{"compound": "RbTlFeCl₄", "space_group": "P1̄, No. 2", "method": "r2SCAN+U+rVV10", "⟨q_Bader⟩(Rb) [e]": 0.86, "⟨q_Bader⟩(Tl) [e]": 0.78, "⟨q_Bader⟩(Fe) [e]": 1.28, "⟨q_Bader⟩(Cl) [e]": -0.73}
{"compound": "Y3RhAu", "space_group": "P21/c", "method": "DFT (r2SCAN)", "⟨q_Bader⟩(Y) [e]": 1.51, "⟨q_Bader⟩(Rh) [e]": -2.30, "⟨q_Bader⟩(Au) [e]": -2.22}
{"compound": "La4IrPt2", "space_group": "C2/m", "method": "DFT (r2SCAN)", "⟨q_Bader⟩(La) [e]": 1.32, "⟨q_Bader⟩(Ir) [e]": -1.88, "⟨q_Bader⟩(Pt) [e]": -1.70}
{"compound": "CoFeAlO₄", "space_group": "P4₁, No. 76", "method": "r2SCAN+U", "⟨q_Bader⟩(Co) [e]": 1.39, "⟨q_Bader⟩(Fe) [e]": 1.93, "⟨q_Bader⟩(Al) [e]": 2.56, "⟨q_Bader⟩(O) [e]": -1.47}